Computed values

- gas-phase ligand exchange CuCl + Al(N(CH3)2)3 → Cu(N(CH3)2) + Al(N(CH3)2)2Cl: collision-limit rate theory on ωB97M-V//ωB97X-D3(BJ) (remark: not checked against measurements; no saddle was found, and the real rate may be far lower; the pair may be trapped as a complex) log10 of an upper bound on the reaction probability per collision (100 °C, high-pressure limit) -8.1, log10 of an upper bound on the reaction probability per collision (200 °C, high-pressure limit) -6.0, log10 of an upper bound on the reaction probability per collision (300 °C, high-pressure limit) -4.6, log10 of an upper bound on the reaction probability per collision (400 °C, high-pressure limit) -3.6
- pair of neutral K and Rh atoms in vacuum, energies in the center-of-mass system, collision at zero impact parameter, lowest state found: scalar-relativistic Hartree-Fock (remark: not checked against measurements) distance of closest approach (at 3000 eV) 0.3932 Å
- 1,3-dimethylimidazol-2-ylidene adsorbed on hydroxylated monoclinic HfO2(-111), with 2.3 terminal OH and 2.3 bridging OH per nm², coverage 0.76 per nm², intact: RPBE-D3//r2SCAN+rVV10 (remark: not checked against measurements) adsorption energy (negative if bound) -1.66 eV
- melt-quenched amorphous InGaZnO4 (quench rate 3 K/ps), O atom (bonded to 1 In, 2 Ga and 1 Zn; 3.26 Å from the defect) at an O vacancy (charge 0; the missing O was bonded to 3 In; nearest metals In at 1.9 Å, In at 2.0 Å, In at 2.1 Å, Zn at 2.9 Å and Ga at 3.4 Å): LAK on r2SCAN geometries (remark: such values missed their lab check; a learned potential made the glass) quadrupole coupling C_Q of ¹⁷O 1.50 MHz
- protolysis reaction PtCl2(CO)2(g) + CH3CH(CH3)OH(g) → Pt(CH3CH(CH3)O)Cl(CO)2(g) + HCl(g): ωB97X-D3(BJ) reaction entropy at 298 K and 1 bar -30.8 J/(mol K), zero-point contribution to the reaction enthalpy -10.6 kJ/mol
- amorphous In-Ga-Zn-O (In:Ga:Zn = 3:1:1), O atom (of a hydroxyl; neighbours In at 2.28 Å (which has 6 O), In at 2.30 Å (6 O), In at 2.31 Å (6 O); H at 0.977 Å; 0.98 Å from the defect) at interstitial H (charge +1; as a hydroxyl; nearest metals In at 2.6 Å, Zn at 2.7 Å, In at 2.7 Å, Ga at 2.7 Å and In at 2.8 Å), broadened by 1 eV, energy scale aligned to the experimental peak of ZnO: r2SCAN with half a core hole (remark: such values missed their lab check; a learned potential made the glass) onset of the O K-edge absorption (where the cross-section reaches 0.25 Mb) 533.44 eV, centroid of the O K-edge absorption (over 528 to 548 eV) 539.69 eV, peak energy of the O K-edge absorption (1st of 2 peaks) 535.9 eV, peak energy of the O K-edge absorption (2nd of 2 peaks) 539.1 eV
- the gas-phase dissociative ionization e⁻ + Ru(C2H4)(CO)2 → Ru(CO)2 + C2H4⁺ + 2 e⁻: r2SCAN-D4//ωB97X-D3(BJ) (remark: not checked against measurements) thermochemical threshold energy at 0 K 11.90 eV
- cubic aluminum arsenide, As-site Sb: DD-RSH-CAM (remark: this charge state isn't settled) distance from the Sb atom to its nearest neighbour, Al (charge +1) 2.60 Å, displacement of the Sb atom from the lattice site (charge +1) 0.03 Å
- removal of one oxygen atom from an isolated ZrO2 molecule to leave ZrO: PBE0-D3(BJ)//ωB97X-D3(BJ) (remark: not checked against measurements; a ground state's spin is unsure) bond dissociation energy at 0 K 6.39 eV
- monoclinic (P21/c) HfO2 with Gd on 6.25% of the cation sites and Nb on 6.25% of the cation sites, stress-free, one quasi-random Hf28Gd2Nb2O64 cell: DFT (PBEsol) (remark: not checked against measurements) shortest edge of the pseudocubic cell 5.111 Å, middle edge of the pseudocubic cell 5.194 Å, longest edge of the pseudocubic cell 5.282 Å
- adatom of silicon on the Si-terminated (021) facet of ZrSi2 (C49), bulk-terminated surface: RPBE (remark: not checked against measurements; another, rearranged cut of this plane is lower; this ideal face wouldn't be stable in equilibrium) effective formation energy (against the bulk, stoichiometric crystal at 300 °C) -0.47 eV
- AlCl3 over chlorinated rutile TiO2(110) bearing Cl at 2.6 nm⁻² in terminal and 2.6 nm⁻² in bridging sites, 0.87 intact molecules per nm²: r2SCAN+rVV10 deformation energy of the surface 0.86 eV, deformation energy of the adsorbate 1.06 eV, interaction energy of the deformed adsorbate and surface -3.69 eV, nonlocal dispersion term of the adsorption energy -0.49 eV, zero-point energy change on adsorption 0.04 eV, highest harmonic wavenumber of the adsorbate 668 cm-1
- non-crystalline Ni3Si, quenched from the melt: DFT (PBEsol) (remark: one sample is partly crystalline; a learned potential made the glass) shortest distance from Si to the nearest Si 2.45 Å, shortest distance from Si to the nearest Ni 2.14 Å, shortest distance from Ni to the nearest Ni 2.27 Å
- reactant complex of the gas-phase abstraction Al(CH3CH(CH3)O)(CH3)2 + OH → Al(CH3CH(CH2)O)(CH3)2 + H2O, spin-1/2 state: PBE0-D3(BJ)//ωB97X-D3(BJ) (remark: not checked against measurements) enthalpy at 298 K relative to the separated reactants -212.8 kJ/mol
- bare C54-TiSi2(001), reaction Ru(dmpd)2 → Ru(dmpd)* + dmpd* (with further changes of bonds; Ru(dmpd)2 = bis(2,4-dimethylpentadienyl)ruthenium), 1.57 nm² cell: RPBE//r2SCAN+rVV10 (remark: r2SCAN+rVV10 missed its lab check on barriers; a higher saddle may lie on the way; other bonds change too; the saddle may be that of another motion; the slab has a lower form) transition-state energy (relative to the separated reactants) 0.47 eV
- cassiterite (tin dioxide), pair made of a vacancy on the O sublattice and O-site N, charge +2, spin 1/2, about C2v symmetry, nucleus: O with 3 Sn at 1.96 to 2.06 Å, 3.32 Å from the atom with the most spin, mean of 2 alike: r2SCAN on HSE06 geometries quadrupole coupling eQVzz/h of ¹⁷O 6.15 MHz, net spin on the atom (in its Voronoi cell) -0.002 electrons
- the gas-phase reaction Zn(SH)2 → Zn(SH) + SH: a collision-limit estimate on ωB97M-V//PBE0-D3(BJ) (remark: not checked against measurements) log10 of an upper bound on the high-pressure rate constant in s⁻¹ (200 °C) -21.2, log10 of an upper bound on the high-pressure rate constant in s⁻¹ (300 °C) -14.5, log10 of an upper bound on the high-pressure rate constant in s⁻¹ (400 °C) -9.7
- bixbyite In2O3 (space group Ia-3), interstitial C, in the lowest form on its migration path: DFT (PBEsol) (remark: a rival form or path lies close; not checked against measurements) relaxation volume (charge +4, Fermi level at the valence band top) 23.0 Å³, relaxation volume (charge +4, Fermi level at the conduction band bottom) 44.2 Å³
- interstitial O in amorphous In-Ga oxide (In:Ga = 1:5), at a site where it rests at charge 0 as a peroxide ion, with O bonded to Ga at 1.91 Å, Ga at 2.04 Å, and O bonded to Ga at 2.08 Å, Ga at 2.21 Å: DD-PBE0 (remark: a learned potential made the glass; not checked against measurements, and a related check on crystals missed; a single hole may be bound too weakly; one site in one model; includes a lasting rearrangement of the glass) transition level below conduction band (0/-1) 1.38 eV, transition level below conduction band (-1/-2) 2.05 eV, transition level above valence band (0/-1) 3.04 eV, transition level above valence band (-1/-2) 2.37 eV
- Ta in place of one Ir atom 2.2 Å below the stepped Ir(211) surface: rev-vdW-DF2 (remark: this method missed its lab check on pure metals) substitution energy (Ta taken from solid Ta, Ir returned to solid Ir) -2.48 eV, segregation energy (from the like site 4.6 Å deep, negative if this site is favored) -0.48 eV
- the fourth intermediate in the aqueous cleavage of the Si-O bond of Si(OSiH3)2F-OSiH3 (a cluster model of SiO2) by NH3, 3 further explicit waters, etchant at 1 mol/L, associative path; at this point: adduct: ωB97M-V/SMD//B3LYP-D4 Si-O Wiberg bond order (bond to the leaving group) 0.35, intrinsic atomic orbital charge on the central Si 1.84 e, intrinsic atomic orbital charge on the leaving O -0.83 e, Si-N Wiberg bond order (new bond) 0.44
- the intermediate in the aqueous cleavage of the Si-Si bond of SiH(SiH3)2-SiH3 (a cluster model of silicon) by water (helped by H3PO4), 3 further explicit waters, etchant at 1 mol/L, associative path; at this point: adduct: B3LYP-D4/C-PCM Si-Si distance (bond to the leaving group) 2.515 Å, Si-O distance (new bond) 1.932 Å, angle between the new bond and the bond to the leaving group 173 degrees
- the gas-phase ion-pair formation e⁻ + AsH2(OtBu) → AsH2⁻ + OtBu⁺ (rearranged) + e⁻: PBE0-D3(BJ)//ωB97X-D3(BJ) (remark: not checked against measurements) thermochemical threshold energy at 0 K 7.41 eV
- titanium-doped Hf0.5Zr0.5O2 in the polar Pca2_1 phase, Ti on 12.5% of cation sites, σ = 0, Hf14Zr14Ti4O64 SQS (one configuration), homogeneous P reversal through Pbcm, O anions traversing the metal planes: DFT-LDA (remark: the same calculation in r2SCAN+rVV10 missed its lab check; real films switch at far lower fields) intrinsic coercive field from the path's steepest slope (forward) 14.6 MV/cm, intrinsic coercive field from the path's steepest slope (backward) 14.6 MV/cm